PBEsol gives the (013) face of intermetallic NbPt2 in Immm a surface energy of 2.45 J/m2. AMSET without the carriers' screening of phonons (r2SCAN's bands fitted to HSE06's, with spin-orbit coupling) predicts that In2TeSe in P-6m2 has a share of polar phonons in the pure crystal's scattering of electrons at 600 K of 93 %, a ratio of the best axis's peak power factor with electrons at 600 K by AMSET to the worst axis's at that doping of 1.1, a peak power factor with electrons at 600 K by AMSET along the best axis of 4.9 μW/(cm K²), a conductivity with 10¹⁹ electrons per cm³ at 600 K by AMSET of 248 S/cm and a mobility with 10¹⁹ electrons per cm³ at 600 K by AMSET of 155 cm²/(V s). r2SCAN gives BaCdGa3 in I-4m2 a ratio of the second-greatest to the greatest of the three principal plasma energies of 1, a share of sunlight that a flat surface absorbs of 41 %, a transmittance of daylight through a film 10 nm thick of 18 %, a plasmonic quality −ε1/ε2 at 633 nm of 0.00, a reflectance at 633 nm of 58 % and a contrast of the reflectance between polarisations at 633 nm of 3 points. the bands' velocities (r2SCAN, with PBEsol's spin-orbit correction) predicts that Y2SbTe in P4/mmm has a plasma energy in r2SCAN, with any correction for spin-orbit coupling of 4.40 eV. r2SCAN predicts that the (101) face of tantalum niobium boride Ta2NbB2 in P4/mbm has a surface energy of 3.53 J/m2. r2SCAN predicts that the (11-20) surface of Sr3V2O8 in R-3m has a surface energy of 0.79 J/m2. r2SCAN gives the (103) face of intermetallic HfVMo in Imma a surface energy of 2.57 J/m2. r2SCAN gives the (010) face of intermetallic Mn6Fe2Co in Amm2 a surface energy of 1.84 J/m2. HSE06 predicts that the copper cadmium indium sulfide CuCd2InS4 in I-42m has a formation energy of -0.70 eV/atom. PBEsol predicts that the calcium nickel germanide CaNi2Ge2 in I4/mmm has a calculated band gap of 0.00 eV. G0W0 from r2SCAN gives Th4Ni2C5 in Pmmm a lifetime of electrons at 2 eV by G0W0 of 7.5 fs, an inelastic mean free path of electrons at 2 eV by G0W0 of 1.9 nm, an inelastic mean free path of electrons at 5 eV by G0W0 of 0.4 nm, a lifetime of holes at 2 eV by G0W0 of 4.1 fs and an inelastic mean free path of holes at 2 eV by G0W0 of 0.8 nm. PBEsol predicts that ScMn2Pd9 in P4/mmm has a largest spin polarisation along any direction of a current that phonons alone scatter of 0.00 %, a size of the mean spin polarisation of a current that phonons alone scatter of 0.00 % and a phonon-limited resistivity at 300 K along the best direction of 14.37 μΩ cm. r2SCAN gives intermetallic YCuSn2 in P4/nmm a volume of 22.4 Å³/atom. PBEsol predicts that intermetallic TbCoGa5 in P4/mmm (remark: 4f levels left out) has a calculated band gap of 0.00 eV. r2SCAN+rVV10 gives the calcium gallium sulfide CaGa2S4 in R-3m a formation energy of -1.22 eV/atom. rev-vdW-DF2 predicts that the barium nitride Ba2N in R-3m has a formation energy of -0.57 eV/atom.